Simulation summary

Crystal & Space group & System & Functional & Remark & Result \\
\hline
Al2O3 on (0001) GaN & - & Al atom (bonded to 4 O at 1.72 to 1.81 Å; 4.6 Å into the amorphous Al2O3 from the interface at the Ga face (0001) of GaN) in a stack & r2SCAN ΔSCF on HSE06 geometries & atoms' shifts narrowly missed their lab check; one small model of the interface; the glass has partly ordered; the frozen core made Al's shifts 12% off in test molecules & core-level Al 2p binding-energy shift (relative to the mean line inside the amorphous Al2O3) -0.21 eV \\
elementary step MoOCl4* → MoOCl3* + Cl* on the Si termination of tetragonal MoSi2(112) at 12.1 nm⁻² O precoverage & - & surface cell area 1.24 nm² & harmonic transition-state theory on RPBE//rev-vdW-DF2 & the layer has a lower arrangement that the search missed; the surface itself rearranges; may include a further rebuilding of the surface; any barrier to entering the layer is left out & log10 of the reaction probability per collision from the gas (300 °C, if the layer doesn't block it) -0.5 \\
O-vacancy defect near the interface of an amorphous Al2O3 film on amorphous InGa3Zn2O8 & - & 6.7 Å into the amorphous InGa3Zn2O8 from interface 2, total charge 0, reaction: the O vacancy + H2 → 2 H on its cations & r²SCAN & one path at one site in one model; only H's modes are counted; not checked against measurements & zero-point correction to the forward barrier (with hydrogen) -0.127 eV; zero-point correction to the forward barrier (with deuterium) -0.090 eV; zero-point correction to the reverse barrier (with hydrogen) -0.085 eV; zero-point correction to the reverse barrier (with deuterium) -0.060 eV; zero-point correction to the reaction energy (with hydrogen) -0.041 eV; zero-point correction to the reaction energy (with deuterium) -0.029 eV \\
Be on In's site in free-standing monolayer InSe & - & - & r2SCAN+rVV10 & not checked against measurements & formation energy when neutral (from hcp Be and solid In) 0.95 eV \\
CaF2 & Fm-3m & vacancy of Ca next to a vacancy of F, in its lowest form at each charge & r²SCAN & the supercell may bias an open shell's anisotropy; not checked against measurements & slope of the formation energy with tensile biaxial strain in the (001) plane (charge -2, Fermi level at the valence band top) -137 meV/%; slope of the formation energy with tensile strain under uniaxial stress along [110] (charge -2, Fermi level at the valence band top, minimum over orientations) -39 meV/%; slope of the formation energy with tensile strain under uniaxial stress along [110] (charge -2, Fermi level at the valence band top, maximum over orientations) -34 meV/% \\
amorphous Al2O3 & - & reaction Al-O + HCl → Al-Cl + H-O of one molecule with one Al-O bond, at one 1.76 Å bond picked for a low product, with the attacked Al bonded to 4 O, and the leaving O to 3 Al at angles of 97° and 128° to the bond & r2SCAN on r2SCAN+rVV10 geometries & the same calculation in r2SCAN+rVV10 missed its lab check on reaction energies; a learned potential made the glass; other bonds change too; the search is unsure in glasses with a metal; the molecule splits at another bond first; the attacked bond doesn't fully break & reaction energy (from the free gas and the empty glass, negative if favourable) -0.11 eV \\
a-InGaZnO (In:Ga:Zn = 1:2:1) & - & Ga atom (bonded to 4 O; 3.08 Å from the defect) at an O vacancy holding one H (charge -1; as H on metal; the missing O was bonded to 1 In, 2 Ga and 1 Zn; nearest metals Ga at 1.6 Å, In at 1.8 Å, Ga at 2.1 Å, Zn at 2.6 Å and Zn at 3.6 Å) & LAK on r2SCAN geometries & such values missed their lab check; a learned potential made the glass; metals trap two of the electrons, and in HSE06 such forms are almost never as stable as charge +1 & quadrupole coupling C_Q of ⁷¹Ga 18.1 MHz \\
a-Ga-Zn-O (cation ratio Ga:Zn = 1:2) & - & Zn atom (bonded to 4 O; 3.67 Å from the defect) at an O vacancy holding one H (charge +1; as H on metal; the missing O was bonded to 2 Ga and 1 Zn; nearest metals Ga at 1.7 Å, Zn at 2.9 Å, Ga at 3.0 Å, Zn at 3.4 Å and Zn at 3.4 Å) & HSE06 on r2SCAN geometries & such values missed their lab check; a learned potential made the glass & quadrupole coupling C_Q of ⁶⁷Zn 17.8 MHz \\
clean (110) surface of molybdenum & - & N atom (bonded to 2 C and Zr) of intact adsorbed Zr(NMe2)4, adsorbed at a surface density of 0.89 × 10¹⁴ per cm² & r2SCAN on r2SCAN+rVV10 geometries & the hole is probably overscreened in this small cell; a charge-transfer final state, so the main line may lie higher & Bader charge of N (with the core hole, counting its charge) -1.20 e; adsorbate's gain of Bader electrons with the core hole (which overstates the charge transfer) 0.76 \\
fourth transition state in the aqueous cleavage of the Ti-N bond of Ti(OH)3-NHTi(OH)3 (a cluster model of the oxidised surface of a nitride of Ti) by H2O2 (keeping its O-O bond) & - & 3 further explicit waters, etchant at 1 mol/L, a path on which the metal first binds the new group; at this point: Ti-N breaks & ωB97M-V/SMD//B3LYP-D4 & - & Ti-N Wiberg bond order (bond to the leaving group) 0.08; intrinsic atomic orbital charge on the central Ti 1.46 e; intrinsic atomic orbital charge on the leaving N -0.92 e \\
CF2 adsorbed on chlorinated m-HfO2(-111) (2.3 nm⁻² terminal Cl, 6.9 nm⁻² bridging Cl) & - & molecular adsorption, coverage 0.76 nm⁻² & ωB97M-V//r2SCAN+rVV10 & not checked against measurements; at best metastable, as a reacted form is lower in r2SCAN+rVV10 & adsorption energy (negative if bound) -0.18 eV \\
a-InGaZnO (In:Ga:Zn = 3:1:1) & - & In atom (bonded to 5 O; 2.54 Å from the defect) at an O vacancy (charge +2; the missing O was bonded to 3 In and 1 Ga; nearest metals Ga at 2.1 Å, In at 2.5 Å, In at 2.5 Å, In at 2.7 Å and In at 3.3 Å) & LAK on r2SCAN geometries & such values missed their lab check, which had only other elements; a learned potential made the glass & quadrupole coupling C_Q of ¹¹⁵In -357 MHz \\
gaseous MoO2Cl(NMe2)⁺ & - & doublet, cation of: chloro(dimethylamido)dioxomolybdenum & ωB97X-D3(BJ) & - & Hirshfeld spin population on the Cl atom 0.02; Hirshfeld spin population on the dimethylamido ligand 0.93 \\
Si3H8(a) → SiH3SiH2SiH2(a) + H(a) on the Si-terminated (110) face of Mo3Si & - & - & harmonic transition-state theory on r2SCAN+rVV10//rev-vdW-DF2 & the same calculation in rev-vdW-DF2 missed its lab check on barriers; it probably has a faster way to split & log10 of the forward rate constant in s⁻¹ (200 °C) 11.6; log10 of the forward rate constant in s⁻¹ (300 °C) 12.0; log10 of the forward rate constant in s⁻¹ (400 °C) 12.2; log10 of the reaction probability per collision from the gas (300 °C) 0.0 \\
decomposition of surface-bound CO to atomic C and O on the silicon-terminated (10-12) facet of TaSi2 & - & - & harmonic transition-state theory on r2SCAN+rVV10//rev-vdW-DF2 & the same calculation in rev-vdW-DF2 missed its lab check on barriers; the surface itself rearranges & log10 of the backward rate constant in s⁻¹ (300 °C, per site at unit coverages) -5.5 \\
HfO2 + 3.12 at.% Co (cation basis), orthorhombic Pbca, antipolar, with 1.56% of O sites empty to balance the dopant charge & - & cell and ions relaxed to zero stress, single Hf31CoO63 SQS cell & r2SCAN+rVV10 & - & volume per cation site 32.87 Å³; net spin moment of the cell (from a start with parallel spins) 3 μB \\